cesium potassium zinc selenide Cs5KZnSe4 (No. 9) by GGA-PBEsol (remark: doubtful: it includes the strain energy of another functional's geometry) → mixing energy relative to K6ZnSe4 and Cs6ZnSe4 in the P63mc structure 10.54 meV atom⁻¹